{"formula": "In3AlAs2Bi2", "sg": "P3m1", "xc": "DFT (PBEsol)", "bulk modulus [GPa]": 45}
{"formula": "B7N6P", "sg": "R3m", "xc": "rSCAN", "density of states within about 0.4 eV of the Fermi level [states/eV per atom]": 0.055}
{"formula": "NbFe4Au", "sg": "F-43m", "xc": "DFT (PBEsol)", "remark": "without LO-TO splitting", "highest zone-center phonon frequency [cm⁻¹]": 348}
{"formula": "CaMgSe2", "sg": "R3m", "xc": "DFT (PBEsol)", "mean electron effective mass [electron masses]": 0.73}